Computed values

formula & space group & functional & bulk modulus [GPa] \\
\hline
TiRu3O8 & Immm, #71 & r²SCAN & 255 \\
Li4ReO5 & I4/m & r²SCAN & 88 \\
CsAu3Ga2 & Pnma, #62 & r²SCAN & 64 \\
CuIn2AsTe2 & Cm & r²SCAN+rVV10 & 53 \\
ScMn6Sn4Ge2 & P6/mmm & r²SCAN & 72 \\
Ba4CaZr5O15 & P4/mmm & r²SCAN & 164 \\
Fe7Ni5 & P4/mmm, #123 & r²SCAN & 189 \\
Hf2ZrZnN & Cmcm, #63 & r²SCAN & 155 \\
Ti5FeSb2 & I4/mcm, #140 & r²SCAN & 123 \\
RbGdS4 & P4/nbm, #125 & r²SCAN+rVV10 & 47 \\
Nb2Ga4C5 & R-3m, #166 & r²SCAN & 187 \\
Ni5Zn2Sb & I4/mmm, #139 & r²SCAN & 177 \\
TaNb & Cmmm & r²SCAN & 189 \\
BaPd2Zn2 & I4/mmm & r²SCAN & 69 \\
CuMgO2 & Cmme, #67 & r²SCAN+U & 165 \\
brownmillerite Sr2In2O5 & - & r²SCAN & 111 \\